Formula, Symmetry, Case, experiment, Theory, Result
ScNbTe3, R-3, -, -, DFT-PBE, cell parameter a 6.792 Å; c 20.57 Å; crystallographic density D_x 6.313 g/cm^3; ⟨d_NN⟩ 2.855 Å
tetragonal Ca1 O2 Ru1 Se1, "P4/mmm, #123", -, -, DFT-PBE, cell parameter a 3.914 Å; c 5.311 Å; crystallographic density D_x 5.146 g/cm^3; ⟨d_NN⟩ 2.259 Å; shortest Se–neighbor distance in the first coordination shell 2.655 Å; maximum distance from Se to its first-shell neighbors 2.767 Å
tetragonal Ge1 O8 Si1 Sn2, "I-4, #82", -, -, DFT-r2SCAN, cell parameter a 4.746 Å; c 10.74 Å; crystallographic density D_x 6.402 g/cm^3; ⟨d_NN⟩ 1.778 Å
GaAl7N8, P3m1, at 4.5 GPa, -, DFT-PBE, cell parameter a 3.117 Å; c 20.03 Å; crystallographic density D_x 3.652 g/cm^3; ⟨d_NN⟩ 1.894 Å; shortest Ga–neighbor distance in the first coordination shell 1.922 Å; maximum distance from Ga to its first-shell neighbors 1.974 Å
tetragonal In2 N2 Sr3 Zr3, "P-4m2, #115", -2.4% biaxial strain in the (001) plane, -, DFT-PBEsol, cell parameter a 4.660 Å; c 9.710 Å; crystallographic density D_x 6.254 g/cm^3; ⟨d_NN⟩ 2.501 Å; shortest In–neighbor distance in the first coordination shell 3.184 Å; maximum distance from In to its first-shell neighbors 3.555 Å
Cd1 O6 Pb5, -, 2D sheet, -, DFT-PBEsol, cell parameter a 4.259 Å; unit cell dimension b 11.48 Å; ⟨d_NN⟩ 2.248 Å; thickness excluding van der Waals radii 2.491 Å; shortest Pb–neighbor distance in the first coordination shell 2.270 Å; maximum distance from Pb to its first-shell neighbors 2.373 Å
monoclinic Bi1 Sb1 Se1 Te2, "Cm, #8", +1.5% biaxial strain in the (001) plane, -, PBE+D3(BJ), cell parameter a 20.43 Å; unit cell dimension b 4.303 Å; c 7.257 Å; crystallographic density D_x 6.976 g/cm^3; ⟨d_NN⟩ 2.981 Å; shortest Se–neighbor distance in the first coordination shell 2.857 Å
Cu2SSe, P-6m2, at 6 GPa, -, DFT-PBE, cell parameter a 3.854 Å; c 16.57 Å; crystallographic density D_x 5.565 g/cm^3; ⟨d_NN⟩ 2.265 Å; shortest Cu–neighbor distance in the first coordination shell 2.225 Å; maximum distance from Cu to its first-shell neighbors 2.415 Å
monoclinic Ge1 Ni2 Pt2 Si3, "Pm, #6", at 2.5 GPa, -, DFT-PBEsol, cell parameter a 5.843 Å; unit cell dimension b 3.483 Å; c 10.66 Å; crystallographic density D_x 10.17 g/cm^3; ⟨d_NN⟩ 2.344 Å; shortest Ni–neighbor distance in the first coordination shell 2.259 Å
orthorhombic Ge1 O8 Sn3, "Cmmm, #65", -1% uniaxial strain along [001], -, DFT-PBE, cell parameter a 6.720 Å; unit cell dimension b 6.743 Å; c 6.257 Å; crystallographic density D_x 6.521 g/cm^3; ⟨d_NN⟩ 1.992 Å; shortest Sn–neighbor distance in the first coordination shell 2.062 Å
rhombohedral O3 Ru1 Ti1, "R3c, #161", at 7.5 GPa, -, DFT-r2SCAN, cell parameter a 4.807 Å; c 14.94 Å; crystallographic density D_x 6.561 g/cm^3; ⟨d_NN⟩ 1.949 Å; shortest Ti–neighbor distance in the first coordination shell 1.930 Å; maximum distance from Ti to its first-shell neighbors 2.086 Å
cubic PbTiO3, Pm-3m, -, "a = 3.961 Å (cubic perovskite); PbTiO3 (macedonite, tetragonal, P4mm): density = 7.82 g/cm³ (natural mineral)", DFT-PBEsol, cell parameter a 3.920 Å; crystallographic density D_x 8.358 g/cm^3; ⟨d_NN⟩ 2.122 Å
tetragonal Cu1 In2 Li1 Se4, "I-4, #82", -2.4% biaxial strain in the (001) plane, -, DFT-PBE, cell parameter a 5.786 Å; c 12.23 Å; crystallographic density D_x 4.996 g/cm^3; ⟨d_NN⟩ 2.495 Å; shortest Se–neighbor distance in the first coordination shell 2.432 Å; maximum distance from Se to its first-shell neighbors 2.637 Å
TiTa, Cmmm, -0.8% uniaxial strain along [100], -, DFT-PBEsol, cell parameter a 3.203 Å; unit cell dimension b 4.607 Å; c 4.611 Å; crystallographic density D_x 11.17 g/cm^3; ⟨d_NN⟩ 2.806 Å; shortest Ti–neighbor distance in the first coordination shell 2.806 Å
trigonal Cr3 Ni1 Sb4, "P-3m1, #164", -, -, DFT-r2SCAN, cell parameter a 4.029 Å; c 11.56 Å; crystallographic density D_x 7.168 g/cm^3; ⟨d_NN⟩ 2.710 Å
Ta7WC6Si2, Cm, +0.8% uniaxial strain along [001], -, DFT-PBE, cell parameter a 9.774 Å; unit cell dimension b 4.438 Å; c 10.44 Å; crystallographic density D_x 12.80 g/cm^3; ⟨d_NN⟩ 2.156 Å; shortest Si–neighbor distance in the first coordination shell 2.139 Å
tetragonal In6 Mo1 Ta1, "P4/mmm, #123", -, -, DFT-PBE, cell parameter a 4.228 Å; c 9.391 Å; crystallographic density D_x 9.553 g/cm^3; ⟨d_NN⟩ 2.990 Å; shortest Ta–neighbor distance in the first coordination shell 2.990 Å; maximum distance from Ta to its first-shell neighbors 3.184 Å
orthorhombic Ge2 Si3, "Imm2, #44", +0.5% uniaxial strain along [001], -, DFT-r2SCAN, cell parameter a 3.901 Å; unit cell dimension b 3.903 Å; c 27.74 Å; crystallographic density D_x 3.609 g/cm^3; ⟨d_NN⟩ 2.386 Å; shortest Si–neighbor distance in the first coordination shell 2.369 Å
MgPd3, Cmmm, -3.6% uniaxial strain along [001], -, DFT-PBE, cell parameter a 5.703 Å; unit cell dimension b 7.626 Å; c 2.841 Å; crystallographic density D_x 9.232 g/cm^3; ⟨d_NN⟩ 2.772 Å; shortest Mg–neighbor distance in the first coordination shell 2.772 Å
orthorhombic Fe11 Ho1 Ti1, "Imm2, #44", -, -, DFT-PBE, cell parameter a 4.712 Å; unit cell dimension b 8.402 Å; c 8.496 Å
orthorhombic Bi2 Ge1 S2 Te2, "Imm2, #44", at 3 GPa, -, DFT-PBE, cell parameter a 5.681 Å; unit cell dimension b 6.036 Å; c 11.65 Å; crystallographic density D_x 6.733 g/cm^3; ⟨d_NN⟩ 2.674 Å; shortest S–neighbor distance in the first coordination shell 2.318 Å
rhombohedral BiFeO3, -, -1.5% biaxial strain in the (0001) plane, "unstrained BiFeO3 (R3c): density = 8.4 g/cm³; unstrained BiFeO3 (rhombohedral, R3c): a = 5.578, c = 13.862 Å (powder, XRD Rietveld)", DFT-PBEsol, cell parameter a 5.462 Å; c 13.82 Å; crystallographic density D_x 8.727 g/cm^3; ⟨d_NN⟩ 2.002 Å; shortest O–neighbor distance in the first coordination shell 1.925 Å; maximum distance from O to its first-shell neighbors 2.411 Å
orthorhombic Co3 Mo1 Nb3 Ru5, "Pmm2, #25", -, -, DFT-PBE, cell parameter a 3.754 Å; unit cell dimension b 3.838 Å; c 11.74 Å; crystallographic density D_x 10.38 g/cm^3; ⟨d_NN⟩ 2.643 Å; shortest Nb–neighbor distance in the first coordination shell 2.573 Å
Ge2Sc2Te5, P-3m1, +1% biaxial strain in the (0001) plane, -, rev-vdW-DF2, cell parameter a 4.213 Å; c 16.94 Å; crystallographic density D_x 5.569 g/cm^3; ⟨d_NN⟩ 2.926 Å; shortest Ge–neighbor distance in the first coordination shell 2.972 Å; maximum distance from Ge to its first-shell neighbors 3.004 Å